Simulation summary

δ-LiV2O5 by r2SCAN -> magnetic moment 0.00 μ_B/atom
HB3O4 (I2_12_12_1) by r2SCAN -> heat of formation -2.07 eV atom⁻¹